Calculated properties

LDA gives a 2D form of boron monophosphide (BP) an ionization energy of 5.44 eV.
PW91 predicts that a (010)-oriented Cd3SSeTe surface [Imm2] (11.1 Å film) has an ionization energy of 5.44 eV.
r2SCAN gives cubic Al$_4$Sb$_3$As [P-43m, cubic] a crystallographic density D$_x$ of 4.097 g/cm3, an average nearest-neighbor distance ⟨d$_{NN}$⟩ of 2.571 Å, a lattice parameter a of 6.056 Å, a mean As–neighbor distance (4 nearest neighbors) of 2.518 Å and a mean Sb–neighbor distance (4 nearest neighbors) of 2.659 Å.
PBEsol predicts that a neutral missing Ta atom (16-fold site) in triclinic WTaCSi [P-1, triclinic] (+1.2% biaxial strain in the (001) plane of the ordered structure, 24-atom supercell, referenced to the pure elements) has a formation energy of 1.84 eV.
PBE gives orthorhombic MnPBr [Pca2$_1$, orthorhombic] (remark: not the ground state) a ΔE$_f$ of -0.14 eV per atom.
SevenNet-0+D3(BJ) (machine-learned potential) predicts that a 2D form of trigonal CuSbPCl [P3m1, trigonal] (3L) has a cleavage energy of 0.62 J m⁻².
PBEsol gives monoclinic GaAl$_2$In$_2$As$_4$Sb [Cm, monoclinic] a volume per atom of 26.1 Å³ per atom.
LDA predicts that tetragonal In$_2$TeSe [P4/mmm, tetragonal] has a N(E) within ~0.4 eV of E$_F$ of 0.374 states/eV per atom and an enthalpy of mixing ΔH$_{mix}$ from the Fm-3m end members InTe and InSe of 28.50 meV/atom.
WC predicts that the (101) facet of tetragonal copper(II) oxide (CuO) [P4$_2$/mmc, tetragonal] (film thickness 7.7 Å) has a N(E) within ~0.2 eV of E$_F$ of 0.670 states/eV per atom.
MACE-MPA-0 (machine-learned potential) predicts that Eu3LuHg2Cd2 [P-4m2] has a B$_0$ of 38 GPa.
PBEsol predicts that the (110) facet of orthorhombic tridymite (silicon dioxide) [C222$_1$, orthorhombic] (film thickness 4.4 Å) has an ionization energy of 8.39 eV. Experimentally, SiO2 (amorphous) has an ionisation energy of 9.4 eV.
r2SCAN predicts that a neutral Si vacancy (site 6 of 9) in SnSi9 [Cm] (30-atom cell, Si-rich) has a formation energy of 3.72 eV.
rev-vdW-DF2 predicts that a Se-for-N substitution (site 2 of 4) in trigonal SbBN$_2$ [P3m1, trigonal] (x_Se = 6.25%) has a lattice parameter a of 2.846 Å, an average of the 3 shortest interatomic distances from the doping site of 2.796 Å and a relative change in volume per atom of 5.342 %.
optB88-vdW gives Al substituting for Ge in TaGe2 [P3212] (1 in 18) a N(E) within ~0.4 eV of E$_F$ of 0.314 states/eV per atom.
PBEsol+D3 predicts that the (100) facet of orthorhombic barium disulfide (BaS$_2$) [Cmmm, orthorhombic] (film thickness 8.6 Å) has an ionization energy of 3.40 eV.
PBEsol predicts that a Ta-for-Mo substitution in alpha-disodium molybdate (1 in every 4 substituted) has a net magnetic moment of the simulation cell (spin only) of 1 μ_B and a largest local spin magnetic moment μ$_{spin}$ of 0.183 μ_B.
PBEsol predicts that α-GeTe [R3m] (remark: doubtful) has a calculated band-gap energy of 0.52 eV. Experiment gives it an optical gap of 0.8 eV (crystalline, approximate absorption edge, probably Burstein-shifted above the true gap).
SCAN predicts that a Bi-for-S substitution in orthorhombic lithium sulphide (Li$_2$S) [Immm, orthorhombic] (1-in-8 doping, with +3.6% equibiaxial strain parallel to (110)) has a net magnetic moment of the simulation cell (spin only) of 1 μ_B and a largest local spin magnetic moment μ$_{spin}$ of 0.527 μ_B.
r2SCAN gives trigonal hafnium dioxide (HfO$_2$) [P-3m1, trigonal] (remark: doubtful: it includes the strain energy of another functional's geometry) a ΔE$_f$ of -3.51 eV per atom. In the lab, HfO2 (phase not stated) shows a formation enthalpy of -1113 kJ/mol (298 K).
r2SCAN gives Ta substituting for Sn in SnGe2O6 [C2] (1 in 4) a ΔE$_{sub}$ of -3.31 eV.
PBEsol gives the (11-20) surface of HgZnO2 [P3m1] (6.7 Å film) an average nearest-neighbor distance ⟨d$_{NN}$⟩ of 1.930 Å, a z$_{max}$ − z$_{min}$ of the slab's atomic positions of 5.331 Å and a min. internuclear distance of 1.832 Å.
PBE+D2 gives a sheet of NbS2 [P-3m1] (4 layers) a N(E) within ~0.2 eV of E$_F$ of 0.553 states/eV per atom.
HSE06@PBE gives the (111) facet of cubic rubidium hexaiodoplatinate(IV) (film thickness 6.4 Å) an ionization energy of 6.12 eV.
r²SCAN+rVV10 predicts that a Cl-for-Se substitution in tetragonal Zr$_2$As$_3$Se [P4mm, tetragonal] (1 in every 4 substituted) (remark: doubtful: it includes the strain energy of another functional's geometry) has a ΔE$_{sub}$ of 0.30 eV.